Calculated properties

Task: estimate the hybrid DFT (HSE06) result for AgCu (space group R-3m) (on the lattice of PtCu).
Answer: average DOS within approximately ±0.2 eV of the Fermi level 0.224 states/eV per atom and ⟨v_F⟩ 15.25 10⁵ m/s